Compound & Symmetry & System & Method & Remark & Substitution energy [eV] \\
\hline
NbTi5C6 & P-3m1 & W substituting for Ti (site 1 of 3), 1 in 20 & SevenNet-0 (machine-learned potential) & - & 1.2 \\
tetragonal Pd6AgSb & P4/mmm & cadmium atom occupying a silver lattice site, sublattice concentration 1/4 & PBEsol & - & -1.0 \\
monoclinic Ti3SiO8 & Pm & vanadium atom occupying a titanium lattice site (site 3 of 3), sublattice concentration 1/6 & WC & doubtful: it includes the strain energy of another functional's geometry & 2.6 \\
monoclinic ordered Ga0.75Al0.25As0.5Sb0.5 & Pm & zinc atom occupying a gallium lattice site (site 3 of 3), sublattice concentration 1/12 & PBEsol & - & 0.4 \\
orthorhombic Mo3VS4Se4 & Imm2 & iron atom occupying a molybdenum lattice site (next to 4 S and 2 Se), sublattice concentration 1/6 & MACE-MPA-0 (machine-learned potential) & doubtful: it includes the strain energy of another functional's geometry & 1.8 \\
monoclinic ordered Sn0.25Ge0.75Te & Pm & aluminum atom occupying a germanium lattice site (site 2 of 3), sublattice concentration 1/12 & r²SCAN+rVV10 & - & -0.1 \\
monoclinic KInP2S7 & C2 & germanium atom occupying a phosphorus lattice site, sublattice concentration 1/6 & SCAN+rVV10 & doubtful: it includes the strain energy of another functional's geometry & 1.2 \\
tetragonal FePt2Zn & P4/mmm & manganese atom occupying an iron lattice site, sublattice concentration 1/8 & r2SCAN & - & -0.6 \\
Zr2Cr3Si & P63/mmc & Ti substituting for Cr, 1 in 18 & HSE06 & - & -0.6 \\
cubic V3Te & Pm-3n & iodine atom occupying a tellurium lattice site, sublattice concentration 1/8 & LDA & doubtful: it includes the strain energy of another functional's geometry & 1.6 \\
Ti5MnIr6 & P2/m & Ta substituting for Ti (next to 8 Ir and 4 Ti), 1 in 10 & r²SCAN+rVV10 & not the ground state; doubtful: it includes the strain energy of another functional's geometry & 0.8 \\
rhombohedral Sr4SnO6 & R-3c & lead atom occupying a tin lattice site, sublattice concentration 1/4 & LDA & doubtful: it includes the strain energy of another functional's geometry & 2.7 \\